Computed values

Crystal  Symmetry  Case  Method  Remark  Result  experiment
ordered In₀.₅GaAl₀.₅O₃  R3, rhombohedral  Ge dopant on an Al site, 1 in every 4 substituted  PBE  -  substitution energy E_sub 4.78 eV  -
CsCl-type AgLi  -  (110) face, 9.0 Å thick film  revPBE  -  γ_surf 0.64 J m-2  -
Cs₅Sb₃Sr₂  I4/mmm, tetragonal  -  PBEsol  -  bulk modulus 16 GPa  -
In3PAsSb  Imm2  (100) surface, 10.9 Å film  WC  doubtful: it includes the strain energy of another functional's geometry  γ_surf 0.55 J m-2  -
ordered Mg₀.₅Cd₀.₅S  P3m1, trigonal  (112̄0) face, 4.1 Å thick film  PBEsol  -  VBM depth below vacuum 6.47 eV  -
As₂Mn₃  C2/m, monoclinic  (010) face, 3.5 Å thick film  r²SCAN  doubtful: it includes the strain energy of another functional's geometry  γ_surf 0.81 J m-2  -
L10 CoPt  P4/mmm  (101) surface, 6.5 Å film  MACE-MPA-0 (machine-learned potential)  -  γ_surf 1.79 J m-2  -
ordered Si₀.₅Ge₀.₂₅Sn₀.₂₅  P3m1, trigonal  neutral H in an interstitial position, 32-atom supercell, elemental reference states  r²SCAN  -  formation energy 1.14 eV  -
Bi-I  -  (101̄1) face, 15.1 Å thick film  BLYP  doubtful: it includes the strain energy of another functional's geometry  γ_surf 0.06 J m-2  Bi (phase not stated): mean surface energy 0.55 J/m² (523 K)
CN₇Ti₈  Cmmm, orthorhombic  -  PBEsol  -  average DOS within approximately ±0.4 eV of the Fermi level 0.392 states/eV per atom  -
HfZrSSe3  P3m1  neutral Zr-on-Se antisite (site 2 of 3), 24-atom cell, from the pure elements  LDA  doubtful: it includes the strain energy of another functional's geometry  formation energy 2.65 eV  -
S₃SeSnZr  P3m1, trigonal  neutral missing S atom (site 3 of 3), 24-atom supercell, elemental reference states  PBE+D3(BJ)  -  formation energy 1.83 eV  -
ordered Ga₀.₅Al₀.₅As  Cm, monoclinic  neutral missing Ga atom (site 2 of 3), 36 atoms per supercell  r²SCAN  -  average outward relaxation of the first-neighbor shell around the defect -0.114 angstrom; maximum displacement of a host atom from its unrelaxed position 0.138 angstrom  -
GeMgP₂  Pna2₁, orthorhombic  (010) face, 12.2 Å thick film  r²SCAN  -  γ_surf 0.70 J m-2  -
ZrAsBr  P3m1  -  HSEsol  -  calculated minimum direct energy gap 2.276 eV  -
C₂HfTa  P6̄m2, hexagonal  -  LAK  -  average DOS within approximately ±0.4 eV of the Fermi level 0.262 states/eV per atom  -
C₃Nb₂Ta  P3̄m1, trigonal  (101̄0) face, 8.2 Å thick film  PBE  doubtful: it includes the strain energy of another functional's geometry  γ_surf 3.18 J m-2  -
Ge₃Si₄  Cm, monoclinic  -  rSCAN  -  calculated maximum bandgap in the neighbourhood of the Fermi energy 0.727 eV; calculated energy separation between the highest filled and lowest empty states 0.727 eV  -
wurtzite MgO  -  -  PBE  -  calculated minimum direct energy gap 3.409 eV  MgO (rock-salt, Fm-3m): band gap 8.0 eV (approximate value)
O₃PdSr₂  Immm, orthorhombic  (010) face, 6.0 Å thick film  HSE06  -  VBM depth below vacuum 3.95 eV  -
LiBSiO4  I-4  neutral B-on-Si antisite, 35-atom cell, from the pure elements  SevenNet-l3i5 (machine-learned potential)  -  formation energy 3.47 eV  -
HfS₁₀Sn₄  C2/m, monoclinic  -  r²SCAN+rVV10  doubtful: it includes the strain energy of another functional's geometry  E_form -0.83 eV per atom  -
SiO2  R32  Al substituting for Si, 1 in 9  SevenNet-l3i5 (machine-learned potential)  -  substitution energy E_sub 2.06 eV  -
rock-salt BiSc  Fm3̄m, cubic  (001) face, 9.0 Å thick film  SevenNet-0 (machine-learned potential)  -  γ_surf 0.52 J m-2  -